First-principles data

compound & space group & system & experiment & theory & remark & result \\
\hline
ordered Cs0.5Rb0.5 & - & (010) surface slab, ~13 Å thick, indexed on the ordered crystal's axes, outermost Cs replaced by Na & - & GGA-PBEsol & - & electronic DOS in a window of about ±0.2 eV centered on the Fermi energy 0.986 states/eV per atom \\
sodium sulphide (Na2S) & Fm-3m, #225 & - & formation enthalpy -89.8 kcal/mol (291 K) & DFT-LDA & - & E_f -1.16 eV atom⁻¹ \\
niobium dioxide (NbO2) & I41/a, #88 & neutral native O interstitial (O(i)), supercell size: 24 atoms & - & r²SCAN+rVV10 & doubtful: the moment doesn't fit the electron count, so bands are partly filled on this k-mesh & total magnetic moment per cell 1.139 μ_B; highest spin moment of any atom 0.406 μ_B \\
AuCuAl4 & Cmme & (110) surface, 11.0 Å film & - & GGA-PBEsol & - & average distance from each atom to its closest neighbor 2.522 Å; height difference between the highest and lowest nuclei in the film 9.383 Å; shortest nearest-neighbor distance 2.431 Å \\
Hf2CN & Pmmn, #59 & (010) slab, film thickness 6.8 Å & - & GGA-PBEsol & - & electron work function 2.91 eV \\
PbBrI & P3m1, #156 & - & - & GLLB-SC & - & calculated band gap 4.08 eV \\
ordered Rb0.5K0.5Al0.75Ga0.25H4 & C2/m, #12 & - & - & GGA-PBEsol & - & m_e* 0.39 m_0 \\
hexagonal gallium(II) sulfide & - & isolated sheet, 1-layer slab & - & PBE+D3(BJ) & - & cleavage energy E_cl 0.28 J/m^2 \\
nickel monosilicide (NiSi) & Pmmn, #59 & (010) slab, film thickness 6.5 Å & - & vdW-DF2 & doubtful: it includes the strain energy of another functional's geometry & γ_surf 1.12 J/m^2 \\
Ti2MoSi6 & C222, #21 & - & - & r²SCAN & - & unit-cell edge length a 4.684 Å; unit cell dimension b 8.121 Å; c-axis lattice parameter 6.485 Å \\
PdPtSTe & R3m & sheet, 2 layers & - & r²SCAN+D3(BJ) & - & electronic DOS in a window of about ±0.2 eV centered on the Fermi energy 0.511 states/eV per atom \\
Mg4ZnO5 & - & (100) film, about 13 Å thick ({211} on the underlying cubic axes) & - & PBE+D3(BJ) & - & calculated band gap 0.22 eV \\
ordered HfSTe0.5Se0.5 & P-1, #2 & - & - & SevenNet-l3i5 (machine-learned potential) & doubtful: it includes the strain energy of another functional's geometry & energy relative to the composition-weighted average of HfSSe and HfSTe in their C2/m forms 1.218 meV atom⁻¹ \\
NbVC & P3m1, #156 & neutral C vacancy defect (Va(C)), 27-atom host supercell, chemical potentials taken from the elemental phases & - & GGA-PBEsol & - & defect formation enthalpy ΔH_f 2.63 eV \\
InAl5N6 & Cm & - & - & GGA-PBE & - & volumetric mass density 4.033 g/cc; average distance from each atom to its closest neighbor 1.916 Å; unit-cell edge length a 11.75 Å; unit cell dimension b 3.190 Å; c-axis lattice parameter 7.578 Å; β (conventional cell) 104.7 ° \\
Ru5Pt3 & P-6m2, #187 & - & - & AM05 & - & electronic DOS in a window of about ±0.4 eV centered on the Fermi energy 1.063 states/eV per atom \\
ordered W0.5Mo0.5STe & P-6m2, #187 & substitutional Cl on the S site (Cl(S)), 1 in every 8 substituted & - & HSE & - & calculated gap between the highest occupied and lowest unoccupied levels 0.140 eV; total magnetic moment per cell 1 μ_B; highest spin moment of any atom 0.572 μ_B \\
MoSi3C4 & P3m1, #156 & neutral Mo vacancy defect (Vac(Mo)), 32-atom host supercell, chemical potentials taken from the elemental phases & - & rev-vdW-DF2 & doubtful: it includes the strain energy of another functional's geometry & defect formation enthalpy ΔH_f 2.65 eV \\
MgCd2Zn3O6 & - & (10-10) surface slab, film thickness ca. 10 Å, Miller–Bravais indices {11-20} in the hexagonal parent, Hg substitution at the outermost Cd positions & - & GGA-PBE & - & electron affinity (EA) 4.79 eV \\
copper gallium telluride (CuGaTe2) & R-3m, #166 & (11-20) slab, film thickness 8.1 Å & - & r²SCAN & - & electron work function 4.92 eV \\
PtPdNi2 & Pmmm, #47 & - & - & MACE-MPA-0 (machine-learned potential) & without LO-TO splitting & highest optical phonon frequency at Γ 220 cm^-1 \\
Ga4Te3Se & P3m1 & P substituting for Te (site 2 of 3), 1 in 12 & - & r²SCAN+D3(BJ) & doubtful: the moment doesn't fit the electron count, so bands are partly filled on this k-mesh & total magnetic moment per cell 0.556 μ_B; highest spin moment of any atom 0.045 μ_B \\
aluminium phosphide (AlP) & C2/m, #12 & - & - & LAK & - & volume 21.4 Å3/atom \\
ordered GaTe0.5Se0.5 & P63mc, #186 & isolated sheet, layer count 2 & - & PBE+D3(BJ) & doubtful & electron affinity (EA) 4.55 eV \\
Pb4CdSTe4 & R3m & (11-20) surface, 8.8 Å film & - & r²SCAN & - & ionization energy 4.97 eV \\
ilmenite-type lithium metaarsenate & - & neutral Li vacancy defect (Vac(Li)), supercell size: 40 atoms & - & DFT-LDA & - & total magnetic moment per cell 0.999 μ_B; highest spin moment of any atom 0.072 μ_B \\
CuSe2 & Pnnm & (100) surface, 10.1 Å film & - & r²SCAN & doubtful: it includes the strain energy of another functional's geometry & γ_surf 0.49 J/m^2 \\
B4N2AsP & R3m, #160 & (11-20) slab, film thickness 5.9 Å & - & BLYP & - & electron affinity (EA) 3.73 eV \\
palladium silicide (Pd2Si) & P31m, #157 & substitutional Ge on the Si site (Ge(Si)) (site 2 of 2), 1 in every 9 substituted & - & GGA-PBEsol & - & unit-cell edge length a 6.473 Å; c-axis lattice parameter 3.473 Å; mean distance between the dopant and its 9 nearest neighbours 2.511 Å; relative change in volume per atom 0.810 % \\
Nb2SnWS4Se4 & Pmm2 & - & - & PBE+rVV10L & doubtful: it includes the strain energy of another functional's geometry & energy relative to the composition-weighted average of NbWS2Se2 and NbSnS2Se2 in their Pmm2 forms 62.54 meV atom⁻¹ \\
IrCoSi2 & P21, #4 & - & - & GGA-PBE & doubtful & G_VRH 83.85 GPa; Young's modulus (Voigt–Reuss–Hill average) 225.1 GPa; ν (Hill average) 0.342; polycrystalline longitudinal sound velocity 5.807 km/s; transverse wave speed c_T in a polycrystalline solid 2.845 km/s; Debye temperature from elastic wave velocities 412.0 K \\
B1 yttrium mononitride & - & neutral Y vacancy defect (Vac(Y)), supercell size: 32 atoms & - & AM05 & doubtful: the moment doesn't fit the electron count, so bands are partly filled on this k-mesh & total magnetic moment per cell 0.896 μ_B; highest spin moment of any atom 0.069 μ_B \\